Compound  Case  Theory  Remark  q_Bader(adsorbate), summed over its original atoms [e]
H₂O₂(ads) on clean Al(111)  coverage 0.91 per nm², reacted: split into OH2 (on Al) and O (on Al), 1 O-O and 1 O-H bonds opened and 1 O-H bond formed  r²SCAN+rVV10  some Bader basins are ill defined  -1.89